DFT results

At the r²SCAN level, the (40-3) surface of La4Co2Sn5 (C2/m) shows a surface energy of 0.9 J/m2.
According to r²SCAN, C15 Mg2La(2 1 1) (#227) has a surface energy of 0.9 J/m2.